First-principles data

Within rev-vdW-DF2, a single Si_Ru defect on a site 3.9 Å under the stepped (10-15) surface of Ru is found to have a height of the silicon atom over the uppermost atoms of the pristine surface of -3.88 Å, a Si offset from the lattice site of 0.01 Å, a Si–Ru NN distance of 2.64 Å, a net charge on silicon (Bader partitioning) of 0.39 e and a maximum displacement of the host atoms of 0.04 Å.
the gas-phase dissociative ionization e⁻ + GeCl3(dmp) → GeCl2(dmp) + Cl⁺ + 2 e⁻ (dmp: 3-dimethylaminopropyl) was studied in ωB97M-V//ωB97X-D3(BJ) (remark: not checked against measurements), where its thermochemical threshold E_th(0 K) equals 16.76 eV.
gaseous H2Se (name: hydrogen selenide) was studied in ωB97X-D3(BJ), where its harmonic wave number ν̃ of vibration 1 of 3 in order of increasing energy equals 1084 1/cm, its harmonic wave number ν̃ of vibration 2 of 3 in order of increasing energy equals 2496 1/cm and its harmonic wave number ν̃ of vibration 3 of 3 in order of increasing energy equals 2507 1/cm.
Within ωB97M-V//ωB97X-D3(BJ), gaseous AsMe (name: methylarsenic) (remark: not checked against measurements) is found to have an IE_v of 8.56 eV, a vertical electron affinity EA_v of 0.65 eV, an EA (adiabatic) of 0.72 eV and an anion vertical detachment energy of 0.72 eV.